Calculated properties

monoclinic AuGe₅Te₄ (Cm) | r2SCAN+rVV10 | 5s-projected electron count per Te site in the occupied bands: 1.8 | occupied Te 5s band centre relative to E_F: -11.67 eV | 5p-projected electron count per Te site in the occupied bands: 4.0 | occupied Te 5p band centre relative to E_F: -3.45 eV